DFT results

We ran PBEsol on Sn3PbGe8 [Cm] and found that its mean atomic volume is 27.0 Å^3/atom.